Q: What does rev-vdW-DF2 give for the reaction Rh(Me-amd)(CO)2* → Rh(Me-amd)(CO)* + CO* on Rh(111) precovered with 10.2 O per nm² (1.57 nm² cell, Me-amd: N,N'-dimethylacetamidinate) (remark: this method missed its lab check on clean surfaces' barriers)?
A: The forward activation barrier from the adsorbed reactant is 0.28 eV, the apparent activation barrier, referenced to the gas-phase reactant is -1.51 eV and the ΔE_a,app (covered − clean), with gas-phase reference states is 1.85 eV.